Relaxed structures from a DFT study of the aqueous cleavage of the W-O bond of WO2(OH)-OWO2OH (a cluster model of WO3) by HO2⁻ (keeping its O-O bond); 3 further explicit waters

They can include metastable forms and fragments. Learned potentials proposed many of the starting structures.

An intermediate (9 H, 12 O and 2 W atoms, charge -1, singlet), relaxed in B3LYP-D4 in a continuum of water:
23
pbc="F F F"
O -2.157 1.716 -1.002
W -1.362 0.272 -1.601
O -2.56 -0.888 -2.115
O -0.246 0.674 -3.051
O -0.399 -0.386 -0.199
W 0.749 0.609 1.415
O 1.476 0.97 2.952
O 1.672 1.534 0.252
O -0.813 1.736 1.578
O 1.74 -1.115 1.216
O 1.87 -1.728 -0.079
O -1.377 -2.798 0.938
O 1.706 2.257 -2.376
O -0.616 -0.854 2.627
H 0.53 1.309 -2.874
H -1.376 1.894 0.792
H 1.015 -1.492 -0.507
H -0.73 -3.518 0.877
H -1.101 -2.154 0.257
H 2.565 2.008 -2.751
H 1.76 2.019 -1.417
H -1.418 -0.421 2.962
H -0.929 -1.644 2.107

An intermediate (9 H, 12 O and 2 W atoms, charge -1, singlet), relaxed in B3LYP-D4 in a continuum of water:
23
pbc="F F F"
O 1.983 0.265 -2.862
W 1.394 -0.933 -1.741
O 0.504 -2.162 -2.966
O 2.773 -1.956 -1.441
O 1.403 0.13 -0.145
W 0.932 1.257 1.331
O 1.593 0.306 2.645
O 2.075 2.547 1.085
O -0.369 2.226 2.485
O -0.6 1.822 -0.049
O -1.933 2.069 0.449
O 0.155 -2.25 -0.244
O -0.88 -0.468 1.511
O -0.701 0.022 -1.878
H -1.034 -0.771 2.42
H -0.553 1.808 3.339
H -1.718 2.303 1.389
H -0.308 -1.692 0.429
H -0.527 -2.79 -0.673
H -1.717 -0.061 1.222
H -0.281 -1.843 -3.436
H -0.756 0.755 -1.175
H -1.435 -0.585 -1.694

An intermediate (9 H, 12 O and 2 W atoms, charge -1, singlet), relaxed in B3LYP-D4 in a continuum of water:
23
pbc="F F F"
O -0.425 -3.236 -0.953
W 0.367 -2.584 0.49
O 0.308 -3.795 1.764
O 2.063 -2.235 0.106
O -0.496 -1.009 1.056
W -1.47 0.645 0.815
O -2.12 0.799 2.417
O -2.826 0.139 -0.138
O -1.357 2.573 0.429
O 0.97 2.698 1.697
O 0.719 1.282 1.677
O -0.238 0.737 -1.102
O -0.844 -1.228 -2.788
O 2.33 0.431 -0.194
H 0.199 3.013 1.157
H -1.963 3.112 0.964
H 1.428 0.944 1.043
H 0.736 0.69 -0.971
H -0.472 0.01 -1.751
H -0.745 -2.014 -2.197
H -1.785 -1.201 -3.02
H 2.404 -0.555 -0.129
H 3.215 0.784 -0.371

The products' complex (9 H, 12 O and 2 W atoms, charge -1, singlet), relaxed in B3LYP-D4 in a continuum of water:
23
pbc="F F F"
O -1.795 1.537 -0.94
W -1.304 0.282 -2.096
O -2.678 -0.163 -3.089
O 0.062 0.912 -3.223
O -0.748 -1.141 -1.175
W 0.791 0.614 1.727
O 1.453 1.097 3.255
O 1.704 1.502 0.535
O -0.914 1.371 1.509
O 1.396 -1.153 1.127
O 1.752 -1.292 -0.258
O -1.887 -2.16 1.099
O 2.213 1.913 -2.121
O -0.387 -0.965 2.905
H 0.909 1.296 -2.819
H -1.271 1.48 0.569
H 0.853 -1.285 -0.696
H -1.788 -3.124 1.062
H -1.498 -1.827 0.252
H 2.079 1.768 -1.153
H 3.004 1.401 -2.348
H -0.955 -0.588 3.597
H -0.992 -1.476 2.282

The products' complex (9 H, 12 O and 2 W atoms, charge -1, singlet), relaxed in B3LYP-D4 in a continuum of water:
23
pbc="F F F"
O -2.867 4.422 -0.556
W -1.658 3.17 -0.327
O -2.227 1.644 -1.032
O -0.147 3.639 -1.132
O -1.35 2.936 1.528
W 1.162 -0.205 0.748
O 2.862 -0.165 1.116
O 0.499 1.04 1.786
O 0.606 -1.771 1.693
O 1.913 1.974 -0.845
O 1.193 0.732 -1.002
O -0.069 -3.825 -0.027
O 1.54 -1.828 -0.858
O -0.943 -0.553 -0.19
H 1.17 2.64 -0.944
H -0.673 2.234 1.744
H -1.563 -0.995 0.411
H 0.283 -2.578 1.232
H -0.981 -3.899 -0.352
H 0.967 -2.631 -0.773
H 1.449 -1.507 -1.769
H 0.247 -4.737 0.077
H -1.411 0.262 -0.526

The reactants' complex (9 H, 12 O and 2 W atoms, charge -1, singlet), relaxed in B3LYP-D4 in a continuum of water:
23
pbc="F F F"
O -1.696 -2.333 -1.05
W -2.219 -0.678 -1.386
O -3.841 -0.719 -2.048
O -1.132 0.022 -2.584
O -2.173 0.35 0.24
W -1.383 1.86 1.03
O -1.607 3.231 -0.006
O 0.434 1.649 1.364
O -2.169 2.182 2.542
O 1.265 -0.543 2.79
O 0.143 -1.391 2.472
O 2.179 1.86 -0.429
O 0.817 -2.322 0.025
O 1.547 -0.324 -1.812
H 1.013 0.305 2.35
H 1.417 -1.042 -1.152
H 0.408 -1.778 1.593
H 1.157 1.792 0.617
H 2.033 2.633 -0.997
H 1.263 -3.183 -0.004
H -0.07 -2.459 -0.391
H 0.642 -0.172 -2.165
H 1.972 1.061 -0.999

The reactants' complex (9 H, 12 O and 2 W atoms, charge -1, singlet), relaxed in B3LYP-D4 in a continuum of water:
23
pbc="F F F"
O -0.496 2.458 -0.744
W -1.445 1.132 -0.109
O -2.553 0.71 -1.643
O -2.705 1.903 0.798
O -0.247 0.642 1.347
W 1.376 0.104 2.114
O 2.739 0.838 1.242
O 1.443 0.601 3.799
O 1.52 -1.662 2.029
O 2.37 0.972 -1.382
O 2.076 2.368 -1.586
O -0.052 -0.265 -1.319
O -2.228 -0.943 0.549
O -0.152 -2.576 0.11
H 2.601 0.926 -0.407
H -0.127 -3.52 -0.105
H 1.124 2.437 -1.306
H 0.863 0.113 -1.378
H 0.033 -1.176 -0.947
H -2.994 -1.227 0.024
H -2.104 0.248 -2.369
H 0.512 -2.414 0.826
H -1.552 -1.669 0.458
